Simulation summary

Q: What does r²SCAN+rVV10 give for the (10-1) surface of Magnéli phase V5O9 [P-1]?
A: The work function φ is 4.90 eV.

Task: estimate the r²SCAN result for the (211) face of Cu1 Fe2 Ge2 [Pmma].
Answer: work function φ 4.54 eV

Task: estimate the r²SCAN result for the (10-17) face of Fe6 Ga1 [R-3m].
Answer: work function φ 4.74 eV

Q: What does r²SCAN give for the (210) face of A15 Mo3Si?
A: The work function φ is 4.43 eV.